Computed values

According to PBEsol, the band of the twist of GeH2 bonded to two Si (mixed with the wag of GeH2 bonded to two Si; one mode per cell) at the reacting site before the step Cl* + H* → HCl(g) (with one atom from each of two neighbouring top atoms that aren't dimerised (SiH-Cl and GeH-H); each site atom also has an outer H) on otherwise H-covered Si(001)-2×1 (2.4 nm² cell) (remark: not checked against measurements; rough, from few k-points) has an infrared intensity per cell, sum of the two in-plane polarizations of 230 km/mol. According to PBEsol, the band of the bend of OH bonded to Si (the highest in wavenumber of 4 such; one mode per cell) at the reacting site before the step O-H* + Hf(NEtMe)4 → O-Hf(NEtMe)3* + HNEtMe on amorphous SiO2 slab bearing 4.1 OH per square nanometer of surface (slab model with a cell area of 1.5 nm²) (remark: not checked against measurements; one small patch, and a learned potential made the glass) has an integrated IR absorption intensity per cell, polarised along the surface normal of 21 km/mol.